At the r2SCAN+rVV10 shifted to the HSE06 gap level, C17H18ClNO in P-1, no. 2 shows an onset of direct absorption at 1 per μm of 4.21 eV, a computed onset above band gap of 0.04 eV, an onset of direct absorption at 10 per μm of 4.28 eV, a direct absorption at 589 nm of 0.00 per μm and an efficiency of an ideal solar cell 0.5 μm thick by direct absorption of 0.0 %.

At the r2SCAN+rVV10 shifted to the HSE06 gap level, C20H12CuN2O4 in C2/c, no. 15 shows an onset of direct absorption at 1 per μm of 3.78 eV, a computed onset above band gap of 0.34 eV, an onset of direct absorption at 10 per μm of 4.52 eV, a direct absorption at 589 nm of 0.00 per μm and an efficiency of an ideal solar cell 0.5 μm thick by direct absorption of 0.3 %.

According to r2SCAN+rVV10 shifted to the HSE06 gap, C14H16N14Zn in C2/m, no. 12 has an onset of direct absorption at 1 per μm of 5.07 eV, a computed onset above band gap of 0.29 eV, an onset of direct absorption at 10 per μm of 5.74 eV, a direct absorption at 589 nm of 0.00 per μm and an efficiency of an ideal solar cell 0.5 μm thick by direct absorption of 0.0 %.

According to r2SCAN+rVV10 shifted to the HSE06 gap, Ag2SnGeBr6 in R3, no. 146 has an onset of direct absorption at 1 per μm of 3.08 eV, a computed onset above band gap of 0.13 eV, an onset of direct absorption at 10 per μm of 3.33 eV, a direct absorption at 589 nm of 0.00 per μm and an efficiency of an ideal solar cell 0.5 μm thick by direct absorption of 3.5 %.

According to r2SCAN shifted to the HSE06 gap, Na4CeDy3S8 in R-3m, no. 166 (remark: 4f levels left out) has an onset of direct absorption at 1 per μm of 3.07 eV, a computed onset above band gap of 0.30 eV, an onset of direct absorption at 10 per μm of 5.50 eV, a direct absorption at 589 nm of 0.00 per μm and an efficiency of an ideal solar cell 0.5 μm thick by direct absorption of 3.3 %.

At the r2SCAN+rVV10 shifted to the HSE06 gap level, Cs2TcBr5F in I4mm, no. 107 shows an onset of direct absorption at 1 per μm of 3.11 eV, a computed onset above band gap of 0.21 eV, an onset of direct absorption at 10 per μm of 3.16 eV, a direct absorption at 589 nm of 0.00 per μm and an efficiency of an ideal solar cell 0.5 μm thick by direct absorption of 3.3 %.

According to r2SCAN+U shifted to the HSE06 gap, ZnNi9O10 in P-1, no. 2 has an onset of direct absorption at 1 per μm of 4.74 eV, a computed onset above band gap of 0.56 eV, an onset of direct absorption at 10 per μm of 5.00 eV, a direct absorption at 589 nm of 0.00 per μm and an efficiency of an ideal solar cell 0.5 μm thick by direct absorption of 0.0 %.

At the r2SCAN shifted to the HSE06 gap level, KGdTe2O8 in Cmcm, no. 63 shows an onset of direct absorption at 1 per μm of 4.15 eV, a computed onset above band gap of 0.74 eV, an onset of direct absorption at 10 per μm of 4.86 eV, a direct absorption at 589 nm of 0.00 per μm and an efficiency of an ideal solar cell 0.5 μm thick by direct absorption of 0.0 %.

At the r2SCAN+rVV10 shifted to the HSE06 gap level, Fr(NH3)2NH2 in C2221, no. 20 shows an onset of direct absorption at 1 per μm of 3.49 eV, a computed onset above band gap of 0.11 eV, an onset of direct absorption at 10 per μm of 5.59 eV, a direct absorption at 589 nm of 0.00 per μm and an efficiency of an ideal solar cell 0.5 μm thick by direct absorption of 1.2 %.

At the r2SCAN shifted to the HSE06 gap level, LaMoO4Br in Pc, no. 7 shows an onset of direct absorption at 1 per μm of 3.74 eV, a computed onset above band gap of 0.63 eV, an onset of direct absorption at 10 per μm of 4.56 eV, a direct absorption at 589 nm of 0.00 per μm and an efficiency of an ideal solar cell 0.5 μm thick by direct absorption of 0.8 %.

According to r2SCAN+U shifted to the HSE06 gap, Na2MgMnCl6 in R3, no. 146 has an onset of direct absorption at 1 per μm of 5.69 eV, a computed onset above band gap of 0.01 eV, an onset of direct absorption at 10 per μm of 6.40 eV, a direct absorption at 589 nm of 0.00 per μm and an efficiency of an ideal solar cell 0.5 μm thick by direct absorption of 0.0 %.

At the r2SCAN+rVV10 shifted to the HSE06 gap level, RbNaTeCl6 in P312 shows an onset of direct absorption at 1 per μm of 3.91 eV, a computed onset above band gap of 0.04 eV, an onset of direct absorption at 10 per μm of 3.96 eV, a direct absorption at 589 nm of 0.00 per μm and an efficiency of an ideal solar cell 0.5 μm thick by direct absorption of 0.1 %.